Simulation summary

In2AlNP2 (Imm2) by DFT-HSE06 => computed smallest direct gap 0.710 eV
BeSiSb2 (I-42d), (110)-oriented surface, 10.2 Å thick film by DFT-HSE06 => computed smallest direct gap 1.100 eV
TlHfS2F (P2_1/m), (010)-oriented surface, 12.7 Å thick film by HISS+SOC => computed smallest direct gap 2.559 eV
Tl5F3Br2 (C2/m), (010)-oriented surface, 8.6 Å thick film by DFT-HSE06 => computed smallest direct gap 3.739 eV
MoSSe (R3m) by r2SCAN+D3(BJ)+SOC => computed smallest direct gap 1.575 eV
NaHgSe (C2/m), (010)-oriented surface, 5.4 Å thick film by GW (G0W0 from r2SCAN) => computed smallest direct gap 4.112 eV
Ca2GeS4 (Fddd) by HISS+SOC => computed smallest direct gap 3.700 eV, directional harmonic mean hole mass ⟨1/mh*⟩⁻¹ 0.860 m0
TiSiC2 (Pmc21) by DFT-HSE06 => computed smallest direct gap 1.528 eV
Rb2Se5 (C2/m), (010)-oriented surface, 8.5 Å thick film by DFT-HSE06 => computed smallest direct gap 1.801 eV
RbTlS (C2/m), (110)-oriented surface, 12.6 Å thick film by DFT (LDA) => computed smallest direct gap 1.422 eV
CdBiS2Cl (C2/m), (010) surface, 7.9 Å film by DFT-PBEsol => computed smallest direct gap 1.968 eV
Tl2ZrSe3 (P2_1/m), (010)-oriented surface, 6.0 Å thick film by DFT-HSE06 => computed smallest direct gap 2.150 eV
CaHgBr2 (R-3m), (11-20)-oriented surface, 10.4 Å thick film by DFT-HSE06 (remark: doubtful: the result may owe much to the strain of another method's geometry) => computed smallest direct gap 3.059 eV
Li5NBr2 (Immm), (010)-oriented surface, 9.0 Å thick film by DFT-HSE06 => computed smallest direct gap 2.038 eV
LuTlPo2 (R-3m) by DFT-HSE06 => computed smallest direct gap 1.202 eV, directional harmonic mean hole mass ⟨1/mh*⟩⁻¹ 0.148 m0
InBr3 (C2/m) by evGW0@PBEsol => computed smallest direct gap 4.713 eV
RbAlO2 (I-42d), (110) surface, 15.8 Å film by DFT-PBEsol => computed smallest direct gap 3.044 eV
InSiTe3 (P-31m), 2D form, 1-layer by PBEsol+D3(BJ) => computed smallest direct gap 0.944 eV
CdSiSb2 (I-42d), (110) surface, 4.5 Å film by DFT-HSE06 => computed smallest direct gap 1.062 eV
ordered In0.75Ga0.25P0.25Sb0.75 (R3m), (11-20)-oriented surface, 8.8 Å thick film by HISS => computed smallest direct gap 1.656 eV
ordered InGaS2.5Se0.5 (C2) by DFT-PBEsol (remark: doubtful: the gap is so narrow that the bands may be crossed or inverted) => computed smallest direct gap 0.131 eV
Ag3AsS4 (Pmn21), (100) surface, 15.5 Å film by BLYP+D3 => computed smallest direct gap 1.121 eV
BaAuBiSe3 (P2_1/m), (010)-oriented surface, 8.5 Å thick film by SCAN+rVV10 (remark: doubtful: the cells may differ in a second way, such as a distortion that only some of them made, so their differences needn't come from the stated change) => computed smallest direct gap 1.452 eV
InSb3S2Te4 (P1), 2D form, 1-layer by HSE06+D3(BJ) => computed smallest direct gap 1.372 eV, directional harmonic mean hole mass ⟨1/mh*⟩⁻¹ 0.417 m0
LiBaAlF6 (P312), (11-20) surface, 10.3 Å film by DFT-HSE06 => computed smallest direct gap 8.033 eV
BaCdOPo (P6_3mc), (11-20)-oriented surface, 11.1 Å thick film by MS0 => computed smallest direct gap 1.645 eV
laurionite-type SrHOI, (010)-oriented surface, 6.3 Å thick film by DFT-r2SCAN => computed smallest direct gap 3.804 eV
MgBrAt (C2/m), 2D form, 1-layer by HSEsol => computed smallest direct gap 3.898 eV, directional harmonic mean hole mass ⟨1/mh*⟩⁻¹ 0.405 m0
CaPtAs (Pmc2_1), (110)-oriented surface, 7.8 Å thick film by DFT-r2SCAN => computed smallest direct gap 0.313 eV
Ga3Al2As4Sb (Cm) by DFT-HSE06 => computed smallest direct gap 1.501 eV
CsTl2NbTe4 (I-42m) by DFT-r2SCAN => computed smallest direct gap 1.828 eV
CaHgI2 (R-3m), (11-20)-oriented surface, 15.4 Å thick film by WC => computed smallest direct gap 2.366 eV